Task: estimate the DFT (PBEsol) result for LiScNbS$_{4}$ (No. 10).
Answer: lattice constant a 6.083 Å, lattice constant b 3.471 Å, lattice constant c 6.367 Å, density 3.520 g/cm³, mean distance to the nearest neighbour 2.483 Å and β of the conventional cell 106.6 °

Q: What does r2SCAN meta-GGA give for Ti$_{2}$HfMoC$_{4}$ (No. 12)?
A: The shortest distance from Hf to its first shell of neighbours is 2.246 Å and the longest distance from Hf to its first shell of neighbours is 2.247 Å.